Simulation summary

Calculations on Zr4NiBi2 [I4/mcm] with DFT (LDA) yield a near-Fermi-level density of states (DOS, window half-width ≈ 0.4 eV) of 1.035 states/eV per atom. Calculations on tetragonal Pb4SnSSe4 (1 1 0) [I4/m, #87] (13.5 Å film) with DFT-PBEsol yield an IP of 4.41 eV. Calculations on the (10-11) surface of HfMn6Sn6 [P6/mmm] (8.2 Å film) with AM05 yield a computed band gap E_g of 0.00 eV. With DFT-PBEsol, we obtain for the (110) surface of BaRu2O8 [C2/m] (9.4 Å film) a near-Fermi-level density of states (DOS, window half-width ≈ 0.2 eV) of 0.759 states/eV per atom, a spin polarization near E_F of 75.42 % and a maximum atom-resolved spin moment of 0.466 μ_B. Calculations on tetragonal CaAgAsO4 (1 0 0) [I-4, #82] (5.6 Å film) with MACE-MPA-0 (machine-learned potential) yield an E_surf of 0.35 J/m². Calculations on substitutional tungsten on the hafnium site in trigonal HfZrCTe [P-3m1, #164] (1 in 8) with r2SCAN+SOC yield a near-Fermi-level density of states (DOS, window half-width ≈ 0.4 eV) of 0.279 states/eV per atom. Calculations on rhombohedral ordered Hg0.6Zn0.4Te (11-20) [R3m, #160] (6.7 Å film) with DFT-PBEsol yield an E_surf of 0.23 J/m². Calculations on monoclinic Al2Ga4SeS5 [Cm, #8] with rev-vdW-DF2 yield a computed band gap E_g of 1.46 eV. Calculations on Rh substituting for Cu in delafossite CuGaO2 [R-3m] (25% Rh) with DFT-HSE06 yield a computed E_gap (HOMO-LUMO) of 0.791 eV. Calculations on tetragonal Ca3Ir4Si4 [I-42m, #121] with DFT-HSE06 yield a near-Fermi-level density of states (DOS, window half-width ≈ 0.4 eV) of 0.343 states/eV per atom. Calculations on rhombohedral NiAgCu2 (11-20) [R3m, #160] (7.9 Å film) with EAM (force field) yield an E_surf of 1.37 J/m². Calculations on a neutral aluminum antisite on the gallium site (site 6 of 7) in monoclinic ordered Ga3.5Al0.5N3P [Cm, #8] (32-atom cell, from the pure elements) with PET-OMat-S (machine-learned potential) yield a formation enthalpy of -1.15 eV. Calculations on neutral interstitial gallium in trigonal ordered In0.5Ga0.5P0.375As0.625 [P3m1, #156] (48-atom cell, from the pure elements) with WC (remark: doubtful: it includes the strain energy of another functional's geometry) yield a formation enthalpy of 1.51 eV. Calculations on monoclinic Cd2ZnS2Te (0 1 0) [Cm, #8] (6.2 Å film) with r2SCAN+SOC yield a computed minimum vertical band gap of 2.129 eV. With DFT-r2SCAN, we obtain for tetragonal Zr2TiNbN4 (1 1 0) [P4mm, #99] (4.4 Å film) a mean nearest-neighbour distance of 2.130 angstrom, a slab thickness between the outermost nuclei of 2.554 angstrom and a shortest interatomic distance of 2.060 angstrom. With r2SCAN+SOC, we obtain for substitutional palladium on the silver site in monoclinic SrAgZn2In [C2, #5] (1 in 5) (remark: doubtful: it includes the strain energy of another functional's geometry) a substitutional energy of -0.81 eV.